First-principles data

Crystal, Space group, System, Theory, Remark, Result
Pt7Li, #225, -, AM05, -, DOS within ~0.2 eV of EF 1.053 states/eV per atom
SnTiSe4, -, "freestanding sheet, +1.2% biaxial strain in its plane", LDA, doubtful, DOS within ~0.2 eV of EF 0.213 states/eV per atom
SrSnPb2, P4/mmm, at 0.5 GPa, LDA, doubtful, DOS within ~0.2 eV of EF 0.399 states/eV per atom; average vF 4.664 10⁵ m/s
PtRuNa4Sb4, #12, +2.25% uniaxial strain along [010], PBE, -, DOS within ~0.2 eV of EF 0.400 states/eV per atom; energy difference ΔE with respect to the unstrained lattice 1.680 meV atom⁻¹; σ_uniaxial (tensile > 0) 0.980 GPa
HgLi, #166, -, r2SCAN, -, DOS within ~0.2 eV of EF 0.301 states/eV per atom
CrZrN2, #187, -, AM05, -, DOS within ~0.2 eV of EF 0.570 states/eV per atom; spin polarisation near the Fermi level 32.20 %; highest spin moment of any atom 1.643 μB
Ru4MoNb3, #47, at 20 GPa, LDA, -, DOS within ~0.2 eV of EF 1.241 states/eV per atom
PbMg, #187, -, PBEsol, -, DOS within ~0.2 eV of EF 0.468 states/eV per atom
In2AsSb, #21, "-1.5% uniaxial strain along [100], other dimensions held", PBE, -, DOS within ~0.2 eV of EF 0.415 states/eV per atom; energy difference ΔE with respect to the unstrained lattice 1.713 meV atom⁻¹; σ_uniaxial (tensile > 0) -1.174 GPa
MgGe2SnO5, #156, -, rev-vdW-DF2, doubtful, DOS within ~0.2 eV of EF 0.071 states/eV per atom
PdPt2IrSi4, #6, -1.5% uniaxial strain along [001], LDA, -, DOS within ~0.2 eV of EF 0.245 states/eV per atom
Sn2Cu3Ag2Pd, #6, +4.5% shear strain between [010] and [001], PBE, -, DOS within ~0.2 eV of EF 0.304 states/eV per atom; energy difference ΔE with respect to the unstrained lattice 3.178 meV atom⁻¹; shear stress τ 1.387 GPa
Mo2TaNb, #225, -3% biaxial strain in the (001) plane, optB86b-vdW, -, DOS within ~0.2 eV of EF 0.563 states/eV per atom
strontium stannate (SrSnO3), #156, on the lattice of SrCeO3, PBE, doubtful, DOS within ~0.2 eV of EF 0.029 states/eV per atom
MoSi3C4, P3m1, -, LDA, -, DOS within ~0.2 eV of EF 0.234 states/eV per atom
LiMg7, #187, -1.5% biaxial strain in the (0001) plane, PBEsol, -, DOS within ~0.2 eV of EF 0.389 states/eV per atom; energy difference ΔE with respect to the unstrained lattice 3.134 meV atom⁻¹; average in-plane stress (tensile positive) -1.282 GPa